{"compound": "Zn2Al", "space_group": "Cmcm", "method": "DFT-HSE06", "cell volume per atom [Å3/atom]": 16.4}
{"compound": "LaAg4", "space_group": "I4/mmm, tetragonal", "method": "PET-OMat-S (machine-learned potential)", "cell volume per atom [Å3/atom]": 22.4}